First-principles data

Calculations on NbWS2Se2 in P-6m2 (at 1 GPa) with PBE+D3(BJ) yield a theoretical electronic band gap of 0.0 eV. With PBE+D3(BJ), we obtain for CsLuS$_2$O$_8$ in C2/m (+1.5% (100) biaxial strain) (remark: doubtful) a m$_h$* (harmonic average over directions) of 4.037 m0. With PBE, we obtain for AuMn in Pm$\bar{3}$m (with the lattice vectors of VMn) a net spin moment of 1.7 μB/atom. With PBEsol, we obtain for GeSi$_2$ in I$\bar{4}$m2 (+1% [001] uniaxial strain) a theoretical lowest direct bandgap of 0.542 eV. Calculations on SnGe2Si3N8 in C2 with revPBE+D3(BJ) (remark: doubtful) yield a m$_h$* (harmonic average over directions) of 1.385 m0. With PBE+U, we obtain for Co$_4$GaAlO$_7$ in P6$_3$/mmc a unit-cell edge length a of 3.210 angstrom and a unit-cell edge length c of 33.12 angstrom. Calculations on Hg3S2Se in P3m1 with HSE06 yield a theoretical electronic band gap of 0.0 eV. With r2SCAN, we obtain for hcp ruthenium (+0.75% (0001) biaxial strain) (remark: without LO-TO splitting) a highest-frequency Γ mode without LO–TO splitting of 262 cm⁻¹. With PBE, we obtain for cerussite (lead carbonate) (+2% (001) biaxial strain) a conduction-band effective mass of 0.71 m0. With MACE-MPA-0 (machine-learned potential), we obtain for CaFe2TiO6 in R3 (remark: without LO-TO splitting) a highest-frequency Γ mode without LO–TO splitting of 603 cm⁻¹. Calculations on FeCo$_2$Mn$_2$ in I4/mmm with PBE yield an electronic density of states near the Fermi level (within about 0.2 eV) of 1.433 states/eV per atom, a spin polarization ratio near the Fermi energy of 10.68 % and a highest spin magnetic moment among all atomic sites of 2.367 Bohr magnetons. Calculations on TaWCr2P4 in Amm2 (at 9 GPa) with r2SCAN yield a unit-cell edge length a of 3.113 angstrom, a unit-cell parameter b of 6.219 angstrom, a unit-cell edge length c of 10.88 angstrom, a ρ$_{calc}$ of 9.342 g/cc, an average nearest-neighbour interatomic distance of 2.345 angstrom and a min. Cr–1NN distance of 2.306 angstrom.